DFT results

According to r2SCAN+rVV10, CsInBr3 in P21/c has a highest Γ-point phonon frequency without LO–TO splitting of 234 cm^-1, a frequency of the most intense Raman mode in the 120–400 cm⁻¹ range of 141 cm^-1, a differential Raman cross-section per unit volume of the most intense peak between 120 and 400 cm⁻¹ of 427.5 10⁻⁹ per cm and steradian, a combined scattering efficiency of all Raman peaks from 120 to 400 cm⁻¹ (longitudinal optical phonons omitted) of 532.6 10⁻⁹ per cm and steradian and a fraction of the full spectrum's integrated Raman intensity due to the strongest line from 120 to 400 cm⁻¹ of 36 %.